{"formula": "monoclinic ZrO2", "sg": "P21/c", "case": "Cl on O's site next to a vacancy of O, charge -2, spin 1/2, on the O site with 4 Zr at a mean 2.21 Å and the O site with 3 Zr at a mean 2.09 Å, about C1 symmetry, nucleus: Zr with 7 O at 2.06 to 2.25 Å, 3.44 Å from the atom with the most spin", "xc": "PBEsol on HSE06 geometries", "remark": "hardly checked against measurements for such a metal; the orbital term is left out, and may be large; the isotropic part lacks core polarization", "⁹¹Zr anisotropic hyperfine coupling constant b (A∥ = a + 2b) [MHz]": 0.30}
{"formula": "HfZrO4", "sg": "Pc", "case": "aluminum atom occupying a zirconium lattice site adjacent to an oxygen vacancy (AlZr–VO), polar orthorhombic phase, Hf and Zr in alternate (001) planes, charge +2, spin 1/2, on the O site with 2 Hf and 2 Zr at a mean 2.19 Å, about C1 symmetry, nucleus: Zr with 7 O at 2.04 to 2.51 Å, 2.51 Å from the atom with the most spin", "xc": "PBEsol on HSE06 geometries", "remark": "the isotropic part lacks core polarization", "⁹¹Zr anisotropic hyperfine coupling constant b (A∥ = a + 2b) [MHz]": -0.35}